Simulation summary

RuCa2H6 (space group Fm-3m, No. 225), hole transport; r2SCAN + spin-orbit coupling (remark: The holes are so heavy that they may hop rather than move in bands, which the calculation assumes); Seebeck coefficient α for a doping density of 1e+18/cm³ at 600 K 902 μV K⁻¹; Seebeck coefficient α for a doping density of 1e+19/cm³ at 600 K 704 μV K⁻¹; Seebeck coefficient α for a doping density of 1e+20/cm³ at 600 K 505 μV K⁻¹; Seebeck coefficient α for a doping density of 1e+21/cm³ at 600 K 307 μV K⁻¹
MoTaN (space group P4/nmm, No. 129); r2SCAN + spin-orbit coupling (remark: The undoped crystal's own electrons and holes change the coefficient by 10 μV/K or more up to 10²¹ per cm³ at 300 K, up to 10²¹ at 600 K and up to 10²¹ at 900 K, and the second set's often at heavier doping and lower temperature too. Those values hang on the overlap, and on giving electrons and holes the same relaxation time. r2SCAN can close a real gap. HSE06 gives these bands no gap); Seebeck coefficient at zero doping and T = 300 K 1 μV K⁻¹; Seebeck coefficient at zero doping and T = 600 K 4 μV K⁻¹; Seebeck coefficient at zero doping and T = 900 K 7 μV K⁻¹
BaAs2O6 (space group P-31m, No. 162); r2SCAN; per-axis rms displacement of Ba atoms from equilibrium at 0 K 0.038 Å; per-axis rms displacement of As atoms from equilibrium at 0 K 0.033 Å; per-axis rms displacement of O atoms from equilibrium at 0 K 0.053 Å
zirconium molybdate (space group C2/c, No. 15), hole transport; HSE06 + spin-orbit coupling; maximum S²σ/τ at 300 K 14 ×10¹⁰ W/(m K² s); maximum S²σ/τ at 600 K 19 ×10¹⁰ W/(m K² s); maximum S²σ/τ at 900 K 20 ×10¹⁰ W/(m K² s)
A15 V3Sb; PBEsol + spin-orbit coupling; ħΩ_p 2.0 eV; root-mean-square Fermi velocity 0.22 ×10⁶ m/s; spin-summed density of states at the Fermi energy 0.45 per eV per atom; λ_e-ph 0.37; electron–phonon transport coupling constant λ_tr 0.36; λ_tr-weighted median phonon energy 29 meV
PbMnS2O8 (space group P4_32_12, No. 96); r2SCAN+U and HSE06; position of the strongest infrared absorption band 1061 cm⁻¹; I_IR of the strongest band 1961 km/mol; sum of IR intensities 8141 km/mol; highest polar LO phonon frequency 1221 cm⁻¹
In(IO3)2(OH)·H2O (space group P-1, No. 2); r2SCAN+rVV10 (remark: without LO-TO splitting); top zone-centre optical mode 3751 cm⁻¹
Mn3Rb2S4 (space group Ibam, No. 72); r2SCAN+rVV10; frequency of the highest phonon mode 347 cm⁻¹; ω_LO,max at Γ 347 cm⁻¹; DOS-weighted average phonon frequency ω_av 176 cm⁻¹; Θ_D from the first moment of the phonon DOS 338 K; widest gap in the phonon density of states 36 cm⁻¹; vibrational zero-point energy 32.8 meV atom⁻¹
Mg17Ba2 (space group R-3m, No. 166); r2SCAN; vibrational free energy at 50 K 30 meV atom⁻¹; vibrational free energy at 100 K 26 meV atom⁻¹; vibrational free energy at 200 K 7 meV atom⁻¹; vibrational free energy at 298 K -22 meV atom⁻¹; vibrational free energy at 600 K -157 meV atom⁻¹; vibrational free energy at 1000 K -395 meV atom⁻¹
MgNiCo3O8 (space group R-3m); r2SCAN+U; average vibrational frequency of the magnesium atoms 340 cm⁻¹; average vibrational frequency of the nickel atoms 219 cm⁻¹; average vibrational frequency of the cobalt atoms 349 cm⁻¹; average vibrational frequency of the oxygen atoms 472 cm⁻¹
bismuth copper oxysulfide (space group P4/nmm, No. 129), conduction-band electrons; HSE06 + spin-orbit coupling; maximum PF/τ at 300 K with a Seebeck coefficient of at least 100 μV/K in magnitude 2.3 ×10¹⁰ W/(m K² s); maximum PF/τ at 600 K with a Seebeck coefficient of at least 100 μV/K in magnitude 16 ×10¹⁰ W/(m K² s); maximum PF/τ at 900 K with a Seebeck coefficient of at least 100 μV/K in magnitude 47 ×10¹⁰ W/(m K² s)
bismuth disulfide (space group P2_1, No. 4); r2SCAN (remark: signs depend on the cell's orientation); second-harmonic generation coefficient d22 94.5 pm/V; second-harmonic generation coefficient d23 33.3 pm/V; second-harmonic generation coefficient d16 15.6 pm/V; second-harmonic generation coefficient d14 0.01 pm/V